When the reaction SiH4(g) → SiH3* + H* (dissociative adsorption; SiH3 goes to the C atom and H to the Si atom) at the two atoms of one dimer (bare Si and bare C) on clean Si(001) 2×1 (surface cell area 2.36 nm²) is calculated with r2SCAN+rVV10 (remark: this method missed its lab check on barriers), the activation barrier from the adsorbed state is 0.08 eV, the TS energy vs. separated reactants is -0.23 eV, the reverse activation energy is 1.98 eV and the ΔE‡_overall, largest rise from any state to a subsequent one is 0.08 eV.
When pseudomorphic W/V(100) (2 monolayers) is calculated with r2SCAN+rVV10 (remark: the slab's magnetism may be an artefact), the work function, φ is 4.29 eV, the shortest distance between the first layer and substrate V atoms is 2.62 Å, the Bader partial charge per atom in the first layer is -0.36 e, the surface-layer spin moment per atom, magnitude, from Hirshfeld analysis is 0.36 μ_B and the d-band centre of the outermost atomic layer, referenced to the Fermi energy is 0.17 eV.